Within strained cells' levels (r2SCAN, without spin-orbit coupling), ordered Hg₀.₂Cd₀.₈Te (space group R3m, No. 160) is found to have a holes' deformation potential of 2.3 eV.
Within strained cells' levels (r2SCAN, without spin-orbit coupling), IrTe6Cl3 (space group R-3c) is found to have a holes' deformation potential of 3.2 eV.
Within strained cells' levels (r2SCAN, without spin-orbit coupling), GeTe₂ (space group P2₁/c, No. 14) (temperature: 900, bands: hse06, carriers: holes, doping: 19) is found to have a holes' deformation potential of 2.9 eV.
PtK₂Se₂ (space group Immm, No. 71) was studied in strained cells' levels (r2SCAN, without spin-orbit coupling), where its holes' deformation potential equals 1.1 eV.
Si₂TeS₂ (space group Cc, No. 9) was studied in strained cells' levels (r2SCAN, without spin-orbit coupling), where its holes' deformation potential equals 1.9 eV.
InLiO₂ (space group I4₁/amd, No. 141) was studied in strained cells' levels (r2SCAN, without spin-orbit coupling), where its holes' deformation potential equals 1.5 eV.
Within strained cells' levels (r2SCAN, without spin-orbit coupling), SnPtSe (space group P2₁3, No. 198) (temperature: 600, bands: hse06, carriers: holes, doping: 19) is found to have a holes' deformation potential of 2.1 eV.
chalcopyrite BeGeP₂ (temperature: 300, bands: hse06, carriers: holes, doping: 19) was studied in strained cells' levels (r2SCAN, without spin-orbit coupling), where its holes' deformation potential equals 2.2 eV.
Ca₂Sr₂Sb₂O (space group I4/mmm, No. 139) was studied in strained cells' levels (r2SCAN, without spin-orbit coupling), where its holes' deformation potential equals 3.1 eV.
GaLaSe₂ (space group Pm, No. 6) was studied in strained cells' levels (r2SCAN, without spin-orbit coupling), where its holes' deformation potential equals 2.1 eV.
Rb2ZnSnTe4 (space group I-42m) was studied in strained cells' levels (r2SCAN, without spin-orbit coupling), where its holes' deformation potential equals 0.9 eV.
Within strained cells' levels (r2SCAN, without spin-orbit coupling), Bi₂Te₃ (space group R-3m, No. 166) is found to have a holes' deformation potential of 5.0 eV.